Simulation summary

Mg<sub>2</sub>ZnO<sub>3</sub> in Cmc2<sub>1</sub>, #36 by r2SCAN → volume per atom 11.8 A^3/atom
Ba<sub>8</sub>Zn<sub>15</sub>SnO<sub>24</sub> in Fmm2, #42 by r2SCANh → theoretical band-gap energy (incl. SOC) 1.70 eV, volumetric mass density 6.61 g/cc, energy above the lowest-energy combination of other phases 84 meV/atom
(010) CuMgInTe<sub>3</sub> surface in Cm, #8 by r2SCAN → IP 5.06 eV
ZnBeTe<sub>2</sub> in P-4m2, #115 by HSE06 → theoretical direct gap E<sub>g</sub>^dir 2.83 eV, theoretical band-gap energy (incl. SOC) 2.15 eV, volumetric mass density 5.36 g/cc, energy above the lowest-energy combination of other phases 26 meV/atom
KCu<sub>15</sub>Al<sub>16</sub>Se<sub>24</sub>S<sub>8</sub> in P1, #1 by B3LYP → E<sub>form</sub> -0.97 eV/atom
RhAl<sub>15</sub>Bi<sub>8</sub>As<sub>8</sub> in C2, #5 by r2SCANh → theoretical energy band gap 0.52 eV
Ti<sub>8</sub>In<sub>4</sub>CN<sub>3</sub> in P-3m1, #164, neutral nitrogen-site vacancy by r2SCAN → change in net magnetic moment per vacancy 0.00 Bohr magnetons
K<sub>6</sub>HgCl<sub>8</sub> in Fm-3m, #225 by r2SCAN+rVV10 → volume per atom 31.5 A^3/atom
AgCuAl<sub>2</sub>Se<sub>4</sub> in I-42m, #121 by r2SCAN → volume per atom 23.0 A^3/atom
Mg<sub>17</sub>Zn<sub>9</sub>NiO<sub>27</sub> in R3m, #160 by r2SCAN → volume per atom 9.4 A^3/atom
Cd<sub>31</sub>TiSe<sub>32</sub> in Pm-3m, #221 by r2SCAN → volume per atom 22.9 A^3/atom
KAlTe<sub>2</sub> in I4/mcm, #140 by r2SCAN+rVV10 → theoretical direct gap E<sub>g</sub>^dir 2.18 eV
CsAgCO<sub>3</sub> in Ibca, #73 by HSE06 → theoretical energy band gap 4.03 eV
(010) Ga<sub>5</sub>P<sub>3</sub>Te<sub>3</sub> surface in Pc, #7 by r2SCAN (remark: on (010), next to Ga and Te) → r2SCAN E<sub>act</sub> for surface dissociation of H<sub>2</sub> (gas-phase initial state) 0.767 eV, r²SCAN transition state energy for dissociative chemisorption of H<sub>2</sub> 0.77 eV, energy of dissociatively adsorbed H<sub>2</sub> with adjacent fragments, using the r²SCAN functional -0.06 eV
WSi in P4/nmm, #129 by r2SCAN → volumetric mass density 12.58 g/cc, energy above the lowest-energy combination of other phases 6 meV/atom, cohesive energy (E<sub>coh</sub>) 6.55 eV/atom, N(E<sub>F</sub>) 0.19 per eV per atom
AgAu<sub>3</sub>In<sub>4</sub>Te<sub>8</sub> in P1, #1 by r2SCAN+rVV10 (remark: with spin-orbit coupling) → energy above the lowest-energy combination of other phases 42 meV/atom
La3Mg7In4 in Immm, elements: metals by r2SCAN → minimum site-exchange energy of two unlike atoms 0.24 eV
spinel MgGa2O4 in Fd-3m by HSE06 → theoretical direct gap E<sub>g</sub>^dir 5.15 eV, volumetric mass density 5.22 g/cc, energy above the lowest-energy combination of other phases 17 meV/atom [experimental value: density = 5.298 g/cm³ (spinel, X-ray density)]
Mn<sub>3</sub>CoSi in P2<sub>1</sub>3, #198 by r2SCAN → mean E<sub>vac</sub> for a set of vacancies 1.60 eV
(230) MgZn<sub>3</sub>S<sub>4</sub> surface in Pmn2<sub>1</sub>, #31 by r2SCAN → surface energy 0.53 J/m²
LiMgAg3 in P21/m, (20-1) surface by r2SCAN → surface energy 0.86 J/m²
protoenstatite (MgSiO<sub>3</sub>) by HSE06 → theoretical energy band gap 6.63 eV [experimental value: MgSiO3 (enstatite, Pbca): band gap = 8.8 eV (300 K, normal-incidence specular reflectance)]
Ca2Mg(CO3)3 in P-3c1 by r2SCAN+rVV10 → shear modulus μ 42 GPa, Young's modulus of elasticity 111 GPa
LaSn<sub>5</sub> in P4/mmm, #123 by r2SCAN+rVV10 → bulk modulus B 57 GPa